First-principles data

Calculations on CH3CH2OH adsorbed on Ir(111) precovered with 2.9 CH2CHCH2 per nm² (1.03 nm² cell) with optB88-vdW//rev-vdW-DF2 (remark: the same calculation in rev-vdW-DF2 missed its lab check on clean surfaces) yield an adsorption energy (negative values indicate binding) of -0.63 eV.
Calculations on a surface Hf atom (bonded to 4 O and 2 F, and to F of the adsorbate; 0.9 Å below the adsorbate-free surface's top heavy atom) beside intact adsorbed MoF6 on monoclinic HfO2 with a fluorinated (001) face carrying bridging fluorine at an areal density of 7.6 nm⁻² (surface coverage 0.95 nm⁻²) with HSE06 ΔSCF on r2SCAN+rVV10 geometries (remark: its lab check passed, but had no case like this; one of several forms of this termination; the surface is metastable, as it has a lower form; partly dissociated, with a bond stretched by over 18%; its calibration, in a metal, may not carry over; at best metastable, as a reacted form is lower; less sure for a transition metal in a compound) yield a Hf 4f7/2 binding energy (referenced to the vacuum level of the adsorbate-free surface, calibrated to one measured line) of 22.90 eV.
Calculations on an O atom (neighbours Zn at 2.02 Å (which has 4 O), Zn at 2.08 Å (4 O), In at 2.13 Å (5 O), In at 2.44 Å (6 O), In at 2.45 Å (5 O); 2.45 Å from the defect) at interstitial H (charge -1; as H on metal; nearest metals In at 1.9 Å, In at 1.9 Å, Zn at 2.3 Å, In at 2.7 Å and Ga at 3.3 Å) in amorphous oxide with a metal composition of In:Ga:Zn = 3:2:1 with r2SCAN (remark: such values missed their lab check; a learned potential made the glass; usually not the lowest form at this charge) yield an oxygen-17 quadrupolar coupling C_Q of -1.27 MHz and an electric-field-gradient (EFG) asymmetry η of 0.39.
Calculations on the band of the bend of CH bonded to two C and Hf (mixed with the C-C stretch of CH bonded to two C and Hf; the 2nd highest in wavenumber of 5 such; 3 modes per cell) at the reacting site after the step N-H* + Hf(MeCp)2Me(OMe) → N-Hf(MeCp)2(OMe)* + CH4 on β-Si3N4(0001) with 6.0 NH2 and 6.0 NH per nm² (1.5 nm² cell) with r2SCAN+rVV10 (remark: not checked against measurements; the product may have lower forms) yield a per-cell infrared absorption intensity for light polarized normal to the surface of 1.2 km/mol.
Calculations on the transition state of the gas-phase protolysis BCl2F + HF → BClF2 + HCl (singlet path) with ωB97X-D3(BJ) yield a bond-breaking B···Cl distance of 2.02 angstrom, a MBO(B–Cl) for the breaking bond of 0.79, a bond-breaking H···F distance of 1.16 angstrom, a MBO(H–F) for the breaking bond of 0.43, a bond-forming B···F distance of 1.55 angstrom and a Mayer bond index for the forming B-F bond of 0.70.
With PBEsol on rescaled r2SCAN geometries, we obtain for a free-standing 0.62 nm thick (110) film of Al2Sc (Fd-3m) (5 atomic layers, both faces Al-terminated) (remark: this method missed its lab check on elements' work functions) a WF of 4.52 eV.
With ωB97M-V/SMD//B3LYP-D4, we obtain for the first transition state in the aqueous cleavage of the Si-Si bond of Si(OH)3-Si(OH)3 (a cluster model of silicon) by HF (3 further explicit waters, etchant at 1 mol/L, associative path; at this point: Si-F forms) a Wiberg bond index of the Si–Si bond to the leaving group of 0.81, an IAO charge on the central Si atom of 1.47 e, an intrinsic atomic orbital (IAO) charge of the departing silicon of 1.45 e and a bond order (Wiberg) of the nascent Si–F bond of 0.23.
With r2SCAN, we obtain for an O atom (bonded to 1 In, 2 Ga and 1 Zn; to 1 In, 1 Ga and 1 Zn without the defect; 3.21 Å from the defect) at an O vacancy with one H 4.2 Å away (charge -1; as H on metal; the missing O was bonded to 1 In and 3 Zn; the metals nearest to the vacant site are Ga at 1.5 Å, In at 1.8 Å, Zn at 2.5 Å, Zn at 2.6 Å and Zn at 3.3 Å) in amorphous oxide with a metal composition of In:Ga:Zn = 1:1:4 (remark: not checked against measurements; a learned potential made the glass; metals trap two of the electrons, and in HSE06 such forms are almost never as stable as charge +1; without the cell's charged background, about 0.2 eV higher per unit of positive charge; with the core hole its sign may differ) an initial-state O 1s core-level shift (CLS) from the mean O binding energy in the defect-free film of 0.09 eV and an initial-state oxygen 1s core-electron binding energy minus that of the same atom without the defect of 0.00 eV.